* ZnHg$_{5}$S$_{4}$TeSe (space group #6), under 2 GPa pressure: Stillinger-Weber (force field) average volume per atom 25.2 Å³/atom
* FeTl$_{2}$BiO$_{6}$ (space group #146): PBEsol (remark: not the ground state) net magnetization 0.50 μB per atom
* La4CoBiSb (space group Amm2), +1.5% uniaxial strain along [100]: MACE-MPA-0 (machine-learned potential) average volume per atom 30.1 Å³/atom
* Cu$_{2}$NiIr (space group #12): PBEsol (remark: without LO-TO splitting) ω$_{max}$(Γ) 265 cm⁻¹
* C7H3F2P (space group P21/m): PET-MAD-S 1.6+D3(BJ) (machine-learned potential) (remark: without LO-TO splitting) ω$_{max}$(Γ) 3236 cm⁻¹
* L10 NiFe: PBEsol E$_{f}$ -0.05 eV atom⁻¹
* CoLuF$_{5}$ (space group #15): r²SCAN average volume per atom 14.2 Å³/atom
* ZrSn$_{2}$S$_{4}$Te$_{2}$ (space group #164): HSE06 (remark: doubtful: it includes the strain energy of another functional's geometry) E$_{f}$ -0.66 eV atom⁻¹